Calculated properties

* LaRuFeSi$_2$ in No. 119: TPSS DOS within ~0.2 eV of E$_F$ 0.547 states/eV per atom
* PuOs2Ge2 in I4/mmm: DFT-HSE06 DOS within ~0.2 eV of E$_F$ 0.407 states/eV per atom, degree of spin polarisation around E$_F$ 0.02 %, largest single-site spin moment (m$_{max}$) 4.984 Bohr magnetons
* Ta$_6$IrRh in No. 200, keeping the Mo$_6$IrRh lattice: AM05 DOS within ~0.2 eV of E$_F$ 0.524 states/eV per atom
* LaTiPt$_2$Ge$_2$ in No. 164: DFT-PBEsol DOS within ~0.2 eV of E$_F$ 0.640 states/eV per atom
* Y$_5$NiTe$_4$ in No. 87: DFT-HSE06 DOS within ~0.2 eV of E$_F$ 0.678 states/eV per atom
* La4RhAu2In in R-3m: mTASK DOS within ~0.2 eV of E$_F$ 0.486 states/eV per atom
* Zr$_6$ZnBi$_2$ in No. 189: DFT-PBEsol DOS within ~0.2 eV of E$_F$ 0.570 states/eV per atom, polycrystalline shear modulus in the Voigt-Reuss-Hill approximation 58.33 GPa, Young's modulus E in the Hill approximation 149.0 GPa, elastic stiffness coefficient c$_{11}$ 193.1 GPa, elastic stiffness coefficient c$_{12}$ 81.52 GPa, elastic stiffness coefficient c$_{13}$ 76.63 GPa
* Sc$_4$Si$_2$N in No. 139: DFT-r2SCAN DOS within ~0.2 eV of E$_F$ 0.842 states/eV per atom
* Pt$_2$S$_3$ in No. 166: r2SCAN+D3(BJ) DOS within ~0.2 eV of E$_F$ 0.203 states/eV per atom
* Hf$_3$B$_2$N in No. 164, +1.2% axial strain in the [0001] direction: DFT-r2SCAN DOS within ~0.2 eV of E$_F$ 0.272 states/eV per atom, strain energy 1.864 meV/atom, uniaxial stress (tension positive) 3.551 GPa
* Pd2AuTe6 in P-31m, -2.4% biaxial strain in the (0001) plane: DFT-PBEsol (remark: doubtful) DOS within ~0.2 eV of E$_F$ 0.509 states/eV per atom
* AgTeS$_2$ in No. 31, +1% isotropic strain within the (010) plane: DFT-r2SCAN (remark: doubtful: the average over energy may be far from the value at the Fermi level itself, and can even change the other way) DOS within ~0.2 eV of E$_F$ 0.174 states/eV per atom
* Ca$_2$MgAg$_4$Ga$_3$ in No. 115: DFT-r2SCAN DOS within ~0.2 eV of E$_F$ 0.445 states/eV per atom
* Zr$_4$P in No. 221: WC DOS within ~0.2 eV of E$_F$ 1.114 states/eV per atom
* SrPt$_3$B in No. 99, keeping the CaPt$_3$B lattice: WC DOS within ~0.2 eV of E$_F$ 0.342 states/eV per atom
* Ag$_2$Sn in No. 63: LDA (VWN) DOS within ~0.2 eV of E$_F$ 0.280 states/eV per atom
* ZnZrPd$_2$ in No. 194, keeping the MgZrPd$_2$ lattice: DFT-r2SCAN DOS within ~0.2 eV of E$_F$ 0.560 states/eV per atom, polycrystalline shear modulus in the Voigt-Reuss-Hill approximation 36.48 GPa, Young's modulus E in the Hill approximation 99.17 GPa, elastic stiffness coefficient c$_{11}$ 170.8 GPa, elastic stiffness coefficient c$_{12}$ 91.28 GPa, elastic stiffness coefficient c$_{13}$ 82.18 GPa
* CoPd$_4$Zn in No. 123: DFT-PBEsol DOS within ~0.2 eV of E$_F$ 0.773 states/eV per atom, degree of spin polarisation around E$_F$ -53.76 %, largest single-site spin moment (m$_{max}$) 2.033 Bohr magnetons, MAE density (easy axis if positive) -0.711 MJ/m³, m$_L$ (most magnetic element) 0.104 Bohr magnetons, polycrystalline shear modulus in the Voigt-Reuss-Hill approximation 68.27 GPa
* Ru$_3$Ge in No. 225, keeping the Co$_3$Ge lattice: DFT-PBEsol DOS within ~0.2 eV of E$_F$ 1.305 states/eV per atom, average electron speed at the Fermi level 2.504 10⁵ m/s
* Co$_5$CuAl$_4$ in No. 123: DFT (LDA) DOS within ~0.2 eV of E$_F$ 0.734 states/eV per atom, degree of spin polarisation around E$_F$ -34.59 %, largest single-site spin moment (m$_{max}$) 0.352 Bohr magnetons
* MgHg2SSe2 in P3m1, on the lattice of MgCd2SSe2: BEEF-vdW DOS within ~0.2 eV of E$_F$ 0.408 states/eV per atom
* CuO in No. 186: TM DOS within ~0.2 eV of E$_F$ 1.195 states/eV per atom
* La$_2$RhNiB$_2$N$_2$ in No. 115: BLYP DOS within ~0.2 eV of E$_F$ 0.348 states/eV per atom
* TiRhAgAl in I-4m2, on the lattice of TiCoAgAl: DFT-PBEsol DOS within ~0.2 eV of E$_F$ 0.806 states/eV per atom, average electron speed at the Fermi level 2.642 10⁵ m/s